DFT results

AgAlGeS₄(110) surface [I4̄], slab: large by the study of adsorption in HSE06+D4 (starting from r²SCAN's structures) → CO adsorption energy (HSE06+D4) -0.25 eV
Ba₄Pd₂SnO₈(001) surface [Immm], slab: large by the study of adsorption in HSE06+D4 (starting from r²SCAN's structures) → CO adsorption energy (HSE06+D4) -0.70 eV
ZnTe [P42/mnm], (100) surface, slab: large by the study of adsorption in HSE06+D4 (starting from r²SCAN+rVV10's structures) → CO adsorption energy (HSE06+D4) -0.22 eV
Ni₂Mo₃O₈(112̄0) surface [P6₃mc], slab: large by the study of adsorption in HSE06+D4 (starting from r²SCAN+rVV10's structures) → CO adsorption energy (HSE06+D4) -0.76 eV
CuMgGaSe₃(010) surface [Cc], slab: large by the study of adsorption in HSE06+D4 (starting from r²SCAN's structures) → CO adsorption energy (HSE06+D4) -0.63 eV
TmLuCl₆(110) surface [C2/c] by the study of adsorption in HSE06+D4 (starting from r²SCAN's structures) → CO adsorption energy (HSE06+D4) -0.59 eV
kesterite Cu₂ZnGeS₄(100) surface, slab: large by the study of adsorption in HSE06+D4 (starting from r²SCAN's structures) → CO adsorption energy (HSE06+D4) -0.96 eV
KLaCu₂Sb₂S₆(110) surface [Pmn2₁], slab: large by the study of adsorption in HSE06+D4 (starting from r²SCAN+rVV10's structures) → CO adsorption energy (HSE06+D4) -0.86 eV
Li₈Th₃ZrTe₁₂(001) surface [P2] by the study of adsorption in HSE06+D4 (starting from r²SCAN's structures) (remark: on one of two sides that nearly tie) → CO adsorption energy (HSE06+D4) -0.40 eV